Computed values

- SiFI3 adsorbed on Si-terminated hexagonal MoSi2(10-11): detailed balance with unit sticking on rev-vdW-DF2 (remark: this method missed its lab check on binding energies) log10 of the rate constant for desorption in s⁻¹ at 200 °C 10.7, log10 of the rate constant for desorption in s⁻¹ at 300 °C 11.7, log10 of the rate constant for desorption in s⁻¹ at 400 °C 12.5
- SiH3I adsorbed on CoSi(100) exposing both Co and Si atoms: detailed balance with unit sticking on r2SCAN+rVV10//rev-vdW-DF2 (remark: the same calculation in rev-vdW-DF2 missed its lab check on binding energies; some starts fell apart, so it may be short-lived; the slab's lower magnetic state isn't used) log10 of the rate constant for desorption in s⁻¹ at 200 °C -6.8, log10 of the rate constant for desorption in s⁻¹ at 300 °C -2.8, log10 of the rate constant for desorption in s⁻¹ at 400 °C 0.1
- MoF5 adsorbed on the Mo (111) facet: detailed balance with unit sticking on RPBE//rev-vdW-DF2 (remark: the same calculation in rev-vdW-DF2 missed its lab check on binding energies; some starts fell apart, so it may be short-lived) log10 of the rate constant for desorption in s⁻¹ at 200 °C -17.2, log10 of the rate constant for desorption in s⁻¹ at 300 °C -10.9, log10 of the rate constant for desorption in s⁻¹ at 400 °C -6.5
- AlH2F adsorbed on the Rh (111) facet: detailed balance with unit sticking on optB88-vdW//rev-vdW-DF2 (remark: the same calculation in rev-vdW-DF2 missed its lab check on binding energies; a bond is so stretched that an adsorbate may be little more than its pieces) log10 of the rate constant for desorption in s⁻¹ at 200 °C -19.5, log10 of the rate constant for desorption in s⁻¹ at 300 °C -13.3, log10 of the rate constant for desorption in s⁻¹ at 400 °C -9.0
- AlH2F adsorbed on Al-terminated γ-TiAl(110): detailed balance with unit sticking on r2SCAN+rVV10//rev-vdW-DF2 (remark: the same calculation in rev-vdW-DF2 missed its lab check on binding energies; a bond is so stretched that an adsorbate may be little more than its pieces; the slab's lower magnetic state isn't used) log10 of the rate constant for desorption in s⁻¹ at 200 °C -6.5, log10 of the rate constant for desorption in s⁻¹ at 300 °C -2.5, log10 of the rate constant for desorption in s⁻¹ at 400 °C 0.3
- SiH2Cl2 adsorbed on Si-terminated IrSi(011) (axes b < a < c): detailed balance with unit sticking on rev-vdW-DF2 (remark: this method missed its lab check on binding energies; some starts fell apart, so it may be short-lived) log10 of the rate constant for desorption in s⁻¹ at 200 °C 11.6, log10 of the rate constant for desorption in s⁻¹ at 300 °C 12.3, log10 of the rate constant for desorption in s⁻¹ at 400 °C 12.8
- HCHO on a C54 TiSi2(131) surface terminated by both Si and Ti atoms (indexed with a < b < c): detailed balance with unit sticking on rev-vdW-DF2 (remark: this method missed its lab check on binding energies) log10 of the rate constant for desorption in s⁻¹ at 200 °C -6.4, log10 of the rate constant for desorption in s⁻¹ at 300 °C -2.3, log10 of the rate constant for desorption in s⁻¹ at 400 °C 0.5
- cyclo-C(CH2)CHCHCHCH adsorbed on Ru(0001): detailed balance with unit sticking on rev-vdW-DF2 (remark: this method missed its lab check on binding energies) log10 of the rate constant for desorption in s⁻¹ at 200 °C -21.9, log10 of the rate constant for desorption in s⁻¹ at 300 °C -14.9, log10 of the rate constant for desorption in s⁻¹ at 400 °C -10.0
- SiCl2I2 adsorbed on Si-terminated ZrSi2(021) (axes c < a < b): detailed balance with unit sticking on optB88-vdW//rev-vdW-DF2 (remark: the same calculation in rev-vdW-DF2 missed its lab check on binding energies) log10 of the rate constant for desorption in s⁻¹ at 200 °C 8.5, log10 of the rate constant for desorption in s⁻¹ at 300 °C 9.8, log10 of the rate constant for desorption in s⁻¹ at 400 °C 10.7
- WOCl3 adsorbed on the W (110) facet: detailed balance with unit sticking on rev-vdW-DF2 (remark: this method missed its lab check on binding energies) log10 of the rate constant for desorption in s⁻¹ at 200 °C -33.8, log10 of the rate constant for desorption in s⁻¹ at 300 °C -24.6, log10 of the rate constant for desorption in s⁻¹ at 400 °C -18.1
- surface-bound N2 on silicon-terminated CoSi2(111): detailed balance with unit sticking on optB88-vdW//rev-vdW-DF2 (remark: the same calculation in rev-vdW-DF2 missed its lab check on binding energies) log10 of the rate constant for desorption in s⁻¹ at 200 °C 12.0, log10 of the rate constant for desorption in s⁻¹ at 300 °C 12.0, log10 of the rate constant for desorption in s⁻¹ at 400 °C 12.1
- SiCl3CH3 adsorbed on Ni(111): detailed balance with unit sticking on r2SCAN+rVV10//rev-vdW-DF2 (remark: the same calculation in rev-vdW-DF2 missed its lab check on binding energies) log10 of the rate constant for desorption in s⁻¹ at 200 °C 10.0, log10 of the rate constant for desorption in s⁻¹ at 300 °C 10.9, log10 of the rate constant for desorption in s⁻¹ at 400 °C 11.6
- Al(CH2CHCH2)(N(CH3)2)2 adsorbed on the mixed Al/Rh termination of RhAl(110): detailed balance with unit sticking on rev-vdW-DF2 (remark: this method missed its lab check on binding energies) log10 of the rate constant for desorption in s⁻¹ at 200 °C -11.8, log10 of the rate constant for desorption in s⁻¹ at 300 °C -6.0, log10 of the rate constant for desorption in s⁻¹ at 400 °C -2.0
- surface-bound MoOBr2 on silicon-terminated Mo5Si3(110): detailed balance with unit sticking on rev-vdW-DF2 (remark: this method missed its lab check on binding energies) log10 of the rate constant for desorption in s⁻¹ at 200 °C -25.8, log10 of the rate constant for desorption in s⁻¹ at 300 °C -17.9, log10 of the rate constant for desorption in s⁻¹ at 400 °C -12.3
- SiCl2I2* on Si-terminated t-WSi2(112): detailed balance with unit sticking on r2SCAN+rVV10//rev-vdW-DF2 (remark: the same calculation in rev-vdW-DF2 missed its lab check on binding energies; an adsorbate has partly split) log10 of the rate constant for desorption in s⁻¹ at 200 °C -0.3, log10 of the rate constant for desorption in s⁻¹ at 300 °C 2.5, log10 of the rate constant for desorption in s⁻¹ at 400 °C 4.5
- CH3CCH adsorbed on the ScSi (010) face terminated by scandium and silicon (c axis shortest, b axis longest): detailed balance with unit sticking on RPBE//rev-vdW-DF2 (remark: the same calculation in rev-vdW-DF2 missed its lab check on binding energies) log10 of the rate constant for desorption in s⁻¹ at 200 °C 7.9, log10 of the rate constant for desorption in s⁻¹ at 300 °C 9.5, log10 of the rate constant for desorption in s⁻¹ at 400 °C 10.7
- atomic I adsorbed on Mo/N-terminated β-Mo2N(001): detailed balance with unit sticking on optB88-vdW//rev-vdW-DF2 (remark: the same calculation in rev-vdW-DF2 missed its lab check on binding energies) log10 of the rate constant for desorption in s⁻¹ at 200 °C -26.0, log10 of the rate constant for desorption in s⁻¹ at 300 °C -19.0, log10 of the rate constant for desorption in s⁻¹ at 400 °C -14.1
- HCN adsorbed on the Cu (111) facet: detailed balance with unit sticking on r2SCAN+rVV10//rev-vdW-DF2 (remark: the same calculation in rev-vdW-DF2 missed its lab check on binding energies) log10 of the rate constant for desorption in s⁻¹ at 200 °C 9.8, log10 of the rate constant for desorption in s⁻¹ at 300 °C 10.6, log10 of the rate constant for desorption in s⁻¹ at 400 °C 11.2
- surface-bound SiF2 on silicon-terminated Mo3Si(110): detailed balance with unit sticking on RPBE//rev-vdW-DF2 (remark: the same calculation in rev-vdW-DF2 missed its lab check on binding energies) log10 of the rate constant for desorption in s⁻¹ at 200 °C 1.1, log10 of the rate constant for desorption in s⁻¹ at 300 °C 3.7, log10 of the rate constant for desorption in s⁻¹ at 400 °C 5.6
- Al(N(CH3)2)3/Al3Sc(111) (Al/Sc-terminated): detailed balance with unit sticking on rev-vdW-DF2 (remark: this method missed its lab check on binding energies) log10 of the rate constant for desorption in s⁻¹ at 200 °C -2.4, log10 of the rate constant for desorption in s⁻¹ at 300 °C 1.2, log10 of the rate constant for desorption in s⁻¹ at 400 °C 3.8
- Ir(CH2CHCH2)(CO)3 adsorbed on IrAl(110) exposing both Al and Ir atoms: detailed balance with unit sticking on rev-vdW-DF2 (remark: this method missed its lab check on binding energies; some starts fell apart, so it may be short-lived) log10 of the rate constant for desorption in s⁻¹ at 200 °C -17.9, log10 of the rate constant for desorption in s⁻¹ at 300 °C -11.3, log10 of the rate constant for desorption in s⁻¹ at 400 °C -6.7
- CH3C(CH3)O adsorbed on Si/Ti-terminated Ti5Si3(0001): detailed balance with unit sticking on r2SCAN+rVV10//rev-vdW-DF2 (remark: the same calculation in rev-vdW-DF2 missed its lab check on binding energies; run without spin, with rev-vdW-DF2's change with spin added; the program warned about an electronic state) log10 of the rate constant for desorption in s⁻¹ at 200 °C -12.0, log10 of the rate constant for desorption in s⁻¹ at 300 °C -6.7, log10 of the rate constant for desorption in s⁻¹ at 400 °C -3.1
- Nb(N(CH3)2)5 adsorbed on Si-terminated NbSi2(10-12): detailed balance with unit sticking on optB88-vdW//rev-vdW-DF2 (remark: the same calculation in rev-vdW-DF2 missed its lab check on binding energies) log10 of the rate constant for desorption in s⁻¹ at 200 °C 6.5, log10 of the rate constant for desorption in s⁻¹ at 300 °C 8.5, log10 of the rate constant for desorption in s⁻¹ at 400 °C 9.9
- AlH2(CH3) adsorbed on NiAl(110) exposing both Al and Ni atoms: detailed balance with unit sticking on optB88-vdW//rev-vdW-DF2 (remark: the same calculation in rev-vdW-DF2 missed its lab check on binding energies) log10 of the rate constant for desorption in s⁻¹ at 200 °C -3.9, log10 of the rate constant for desorption in s⁻¹ at 300 °C -0.2, log10 of the rate constant for desorption in s⁻¹ at 400 °C 2.3